First-principles data

1. Ir(EtCp)(CO)2 adsorbed on Ir(111) precovered with 1.9 (EtCp) per nm², 1.61 nm² surface supercell: rev-vdW-DF2 (remark: an adsorbate's ring lies on the surface, and has nearly left its metal) Bader charge on the adsorbate (net) -0.57 e, ΔWF on adsorption 0.28 eV, highest harmonic wavenumber of the adsorbate 3054 1/cm
2. baddeleyite-type hafnium oxide, In_Hf-Nb_Hf complex, total magnetic moment 0 μB for q = 0 and 1 μB for q = -1: r²SCAN total mass-weighted distortion ΔQ (0/-1) 1.31 amu^½ Å, largest shift in atomic position between the relaxed 0 and -1 charge states 0.10 Å
3. amorphous In-Zn mixed oxide with a molar In-to-Zn ratio of 5:1, O atom (bonded to 4 In; 3.23 Å from the defect) at two interstitial H from a split H2 (charge 0; as one H on metal and a hydroxyl; the metals nearest to either H are In at 1.8 Å, Zn at 2.3 Å, In at 2.6 Å, In at 2.8 Å and In at 3.2 Å): LAK on r2SCAN geometries (remark: such values missed their lab check; a learned potential made the glass) oxygen-17 quadrupolar coupling C_Q 3.04 MHz
4. unmodified MgO (100) surface, ordered monolayer of the amine C8H19N (R-NH2 → RNH2*, R = octyl), Γ = 4.55 molecules nm⁻², 2/cell: rev-vdW-DF2 (remark: this kind of calculation missed its lab check; such tilts were far too large) mean tilt angle θ of the tails relative to the surface normal 38.5 deg
5. hydroxylated α-cristobalite SiO2(101) (single silanols, 4.9 OH/nm²), band of the antisymmetric deformation of CH3 bonded to N (2 modes per cell) at the reacting site after the step O-HfCl3* + MeNH2 → O-HfCl2(NHMe)* + HCl (earlier: HfCl4 binds at O-H and loses Cl as HCl), 1.6 nm² supercell: rev-vdW-DF2 (remark: not checked against measurements; the product may have lower forms) infrared intensity I_⊥ (per cell, field perpendicular to the surface plane) 6.6 km/mol
6. cubic scandium oxide, H_i-H_i complex, charge 0, atom: Sc with 6 O at 2.10 to 2.18 Å and 2 H at 2.22 to 2.28 Å, 2.2 Å from the defect: HSE06 ΔSCF on r2SCAN geometries (remark: such values missed their lab check, which had only other elements) Sc 2p XPS chemical shift vs. the equivalent site in the defect-free crystal 0.18 eV, Sc 2p core-level binding energy shift relative to the average over Sc sites in the perfect crystal 0.27 eV
7. complex formation equilibrium [Ga(H2O)6]³⁺ + C4H13N3 ⇄ [Ga(C4H13N3)(H2O)3]³⁺ + 3 H2O in aqueous medium, ligand, in any protonation state: diethylenetriamine: ωB97M-V/SMD//B3LYP-D4 with 12 explicit outer waters plus a DLPNO-CCSD(T) correction found without them (remark: the same calculation in ωB97M-V/SMD missed its lab check; the method's mean absolute error on like measurements is 2.3 log units) binding constant expressed as log10 K at 25 °C 18.6
8. otherwise clean (110)-oriented AlSb surface, reaction Cl* + H* → HCl(g) (recombinative desorption) at two bonded surface atoms (Al-Cl and Sb-H), surface cell area 1.61 nm²: transition-state theory on HSE06-D3(BJ)//r2SCAN+rVV10 (remark: r2SCAN+rVV10 missed its lab check on barriers; the products lie above the transition state) log10 of the rate coefficient for crossing the barrier, in s⁻¹, at 400 °C 2.2, log10 of the rate coefficient for crossing the barrier, in s⁻¹, at 550 °C 4.2, log10 of the rate coefficient for crossing the barrier, in s⁻¹, at 700 °C 5.6
9. cation–anion codoped Pca2₁ ZrO2 (Sc on 6.25% of cation sites, H on 3.12% of anion sites), zero pressure, single Zr30Sc2O62H2 SQS realization, uniform (no nucleation or domain walls) switching through the tetragonal phase: LDA (remark: the same calculation in r2SCAN+rVV10 missed its lab check; real films switch at far lower fields) forward intrinsic coercive field (maximum-slope estimate from the switching path) 10.3 MV/cm, intrinsic E_c from the steepest slope of the path (backward) 9.4 MV/cm
10. a-InGaZnO (In:Ga:Zn = 1:4:1), Ga atom (bonded to 4 O at 1.84 to 1.88 Å), defect-free, melt-quenched sample 6: r²SCAN (remark: such values missed their lab check; a learned potential made the glass) ⁷¹Ga QCC (C_Q) -8.8 MHz, quadrupole asymmetry parameter η 0.34
11. zinc blende ZnS, point defect Bi_Zn: DD-RSH-CAM closest bismuth–sulfur distance, charge state +1 2.58 Å, Δr(Bi) from the lattice site, q = +1 0.15 Å, closest bismuth–sulfur distance, charge state 0 2.62 Å, Δr(Bi) from the lattice site, q = 0 0.76 Å, closest bismuth–sulfur distance, charge state -1 2.65 Å, Δr(Bi) from the lattice site, q = -1 0.94 Å
12. adsorbate-free β-Si3N4(0001), N atom (bonded to 2 C and Sn; N-C 1.37 to 1.46 Å, N-Sn 2.10 Å) of intact adsorbed Sn(NMe2)4, at a coverage of 0.67/nm²: HSE06 ΔSCF on r2SCAN+rVV10 geometries (remark: its lab check passed, but had no case like this; the surface is metastable, as it has a lower form) E_B(N 1s) (adsorbate-free surface E_vac = 0, calibrated to one experimental line) 404.61 eV, E_B(N 1s) − E_B(substrate N 1s) 1.95 eV
13. Zr(NMe2)4 adsorbed on bare TiN(111), ending in Ti, intact molecule, surface coverage 0.68 nm^-2: vdW-DF2 (remark: at best metastable, as a reacted form is lower in r2SCAN+rVV10) shortest bond from adsorbate N to surface Ti 2.32 Å
14. zinc blende ZnTe, Cl_Te-H_i complex, lowest-energy structure taken separately for each charge: r²SCAN (remark: not checked against measurements) Ω_rel at q = 0 -3.2 Å^3, lower bound over defect orientations of the formation energy change per unit tensile biaxial strain in the (001) plane, defect charge 0 -33 meV/%, biaxial strain coefficient of the defect formation energy ((001) plane, tensile positive), highest value over all orientations, charge state 0 93 meV/%, strain sensitivity of the defect formation energy under [110] uniaxial tensile stress, signed minimum over orientations (q = 0) -16 meV/%, strain sensitivity of the defect formation energy under [110] uniaxial tensile stress, signed maximum over orientations (q = 0) 71 meV/%
15. amorphous In-Ga oxide (In:Ga = 2:1), Ga atom (neighbours O at 1.83, 1.86, 1.88, 1.98 and 2.28 Å; nearest metal Ga at 2.88 Å; 2.76 Å from the defect) at interstitial H (charge +1; as a hydroxyl; nearest metals Ga at 2.4 Å, In at 2.6 Å, Ga at 2.7 Å, In at 2.7 Å and Ga at 2.8 Å): HSE06 on r2SCAN geometries (remark: such values missed their lab check; a learned potential made the glass) ⁷¹Ga QCC (C_Q) 22.5 MHz, quadrupole asymmetry parameter η 0.67
16. alpha-quartz germanium dioxide (P3_121, no. 152), N_O-H_i complex, q = 0: r²SCAN ⟨q_Bader⟩ over 2 O atoms at 3.4 Å from the defect centre -1.26 e, ⟨q_Bader⟩ over 2 Ge atoms at 3.6 Å from the defect centre 2.52 e
17. pristine Ru(0001), band of the antisymmetric Ti-Cl stretch of Cl bonded to Ru and Ti (one mode per cell) at the reacting site after the step TiCl4 → TiCl3* + Cl*, 1.0 nm² supercell: PBEsol (remark: such values missed their lab check in r2SCAN+rVV10; the product may have lower forms) harmonic wavenumber 346 1/cm
18. H interstitial in amorphous In-W-O (In:W = 5:1), charge state -1, H forms a hydroxyl on an O with three In neighbours (2.16, 2.25, 2.33 Å), nearest other O 1.69 Å from H: r²SCAN (remark: a learned potential made the glass; this method's wavenumbers just missed their lab check) harmonic O–H stretch wavenumber 3305 1/cm, O–H bond distance 0.986 Å, Bader charge of H 0.61 e
19. AsH3 on unpassivated, bare Ni(111), intact molecule, surface coverage 1.20 nm^-2: rev-vdW-DF2 (remark: the same calculation in r2SCAN+rVV10 missed its lab check; at best metastable, as a reacted form is lower in r2SCAN+rVV10) binding energy to the surface (negative if bound) -1.02 eV
20. lanthanum disilicide (I4_1/amd, no. 141), N_i-Va_Si complex, in a hole beside the vacant site: RPBE + defect scattering theory (remark: not checked against measurements) direction-averaged residual resistivity per atomic percent in the dilute limit 31.5 μΩ cm per at.%
21. layered hexagonal (held flat) ZnO with Si on 2.08% of the cation sites and compensating vacancies on 2.08% of the cation sites, stress-free, one quasi-random Zn46SiO48 cell: HSE06 on r2SCAN+rVV10 geometries (remark: not checked against measurements) energy above the wurtzite phase 122.1 meV per formula unit
22. amorphous phase of La2O3, one He atom, lowest-energy interstitial site of one cell, centre 2.62 Å from the nearest pristine host atom, shortest contact with the host He···O 2.68 Å, static configuration: r2SCAN+rVV10 (remark: a learned potential made the glass) highest harmonic frequency of the guest (host atoms fixed) 300 1/cm, harmonic wavenumber ν̃ of the 2nd highest guest mode in a rigid glass matrix 270 1/cm, ω_harm of the guest (3rd highest mode, fixed host) 120 1/cm
23. Cl-terminated Si(001)-(2×1), band of the symmetric Si-Cl stretch of Cl bonded to Si (mixed with the Ge-Si stretch of Si bonded to three Cl and Ge; one mode per cell) at the reacting site after the step SiCl2(g) + Cl* → SiCl3* (at a surface Ge atom next to Ge), 2.4 nm² supercell: r2SCAN+rVV10 (remark: the product may have lower forms) harmonic wavenumber 510 1/cm
24. O vacancy with added N near the amorphous HfO2/amorphous SiO2 interface, distance from interface 1 into the amorphous HfO2: 0.3 Å: TASK (remark: one site in one model; shallow levels aren't counted) thermodynamically stable charge state with E_F at the valence band maximum of amorphous HfO2 2 e, stable charge state at the CBM of amorphous HfO2 -1 e
25. bare Mo(110) surface, N atom (bonded to 2 C and Hf, and to Mo of the surface; one of 3 alike) of intact adsorbed Hf(NEtMe)4, at a coverage of 0.65/nm²: r2SCAN ΔSCF on r2SCAN+rVV10 geometries (remark: not checked against measurements) core-level N 1s binding-energy shift (relative to N bonded to 2 C and Hf in gaseous Hf(NEtMe)4, after adding the adsorbate-free surface's work function) 0.53 eV, initial-state part of the N 1s shift (relative to N bonded to 2 C and Hf in gaseous Hf(NEtMe)4, after adding the adsorbate-free surface's work function) 2.65 eV, final-state (screening) part of the N 1s shift (relative to N bonded to 2 C and Hf in gaseous Hf(NEtMe)4, after adding the adsorbate-free surface's work function) -2.12 eV
26. wurtzite gallium nitride (P6_3mc, no. 186), Mg_Ga-Mg_Ga complex, charge -1, spin 1/2, about Cs symmetry, nucleus: Ga with 4 N at 1.92 to 1.97 Å, 4.53 Å from the atom with the most spin, mean of 2 alike: DD-PBE0 on HSE06 geometries ⁶⁹Ga quadrupole coupling constant -8.28 MHz, spin density integrated over the atom's Voronoi cell 0.001 electrons
27. O vacancy close to the SiO2/GaN interface for the two polar orientations of GaN, 5.5 Å into the amorphous SiO2 from interface 2, the N face, (000-1), of GaN against SiO2, total charge 0, reaction: Si-Si + H2 → Si-H + H-Si: r2SCAN+rVV10 + transition-state theory with a kT/h prefactor (remark: one path at one site in one model; may include a change elsewhere in the stack; not checked against measurements) common logarithm of the forward rate coefficient in s⁻¹, with zero-point correction, at 125 °C -11.4, common logarithm of the forward rate coefficient in s⁻¹, with zero-point correction, at 400 °C -1.2, log10 k_−1 (k_−1 in s⁻¹, reverse step, ZPE-corrected) at 125 °C -26.1, log10 k_−1 (k_−1 in s⁻¹, reverse step, ZPE-corrected) at 400 °C -9.9
28. CH3OH on the Al-terminated (100) surface of NiAl: optB88-vdW//rev-vdW-DF2 (remark: the same calculation in rev-vdW-DF2 missed its lab check on binding energies) adsorption Gibbs free energy ΔG_ads(T, p) at T = 200 °C and p = 10 Pa, harmonic approximation 0.13 eV, adsorption Gibbs free energy ΔG_ads(T, p) at T = 300 °C and p = 10 Pa, harmonic approximation 0.37 eV, adsorption Gibbs free energy ΔG_ads(T, p) at T = 400 °C and p = 10 Pa, harmonic approximation 0.60 eV
29. CuAu-I ordered InGaAs2 (P-4m2), Ru on Ga's site, net spin 0 μB at charge +1 and 1 μB at charge 0: HSE06 (remark: such barriers missed their lab check, and real ones can be far lower) electron capture barrier E_b (classical, CCD, initial charge state q = +1) 0.00 eV, Marcus-theory energy barrier to electron capture, initial charge +1 0.00 eV, height of the crossing point above the initial-state minimum in the configuration coordinate diagram, hole capture at q = 0 0.09 eV, Marcus-theory energy barrier to hole capture, initial charge 0 0.09 eV
30. a-InGaZnO (In:Ga:Zn = 2:3:1), O atom (bonded to 1 In, 1 Ga and 1 Zn at 1.82 to 2.13 Å), defect-free, melt-quenched sample 5: r²SCAN (remark: such values missed their lab check; a learned potential made the glass) oxygen-17 quadrupolar coupling C_Q -4.17 MHz, quadrupole asymmetry parameter η 0.82
31. silver at the coincidence-lattice interface of rhodium (111) with the titanium-terminated (111) face of TiN, one impurity atom per 1.00 nm², near-coincidence match of 16:13 surface cells, in-plane rotation 13.9°, misfit accommodated by straining TiN -0.4% and -0.4%: PBEsol (remark: the same calculation in r2SCAN missed its lab check; an idealized interface, with no sites tried inside the TiN; the conductor would break within itself first) Rice-Wang change in work of separation per solute atom, solute on the TiN fracture surface (negative if embrittling) -0.95 eV
32. hydroxylated monoclinic ZrO2(001), with 7.5 bridging OH per nm², after replacing 5.6 OH per nm² by F, surface unit cell of 1.07 nm²: RPBE//r2SCAN+rVV10 shift of the vacuum level from the unmodified surface, relative to the potential deep in the slab 0.83 eV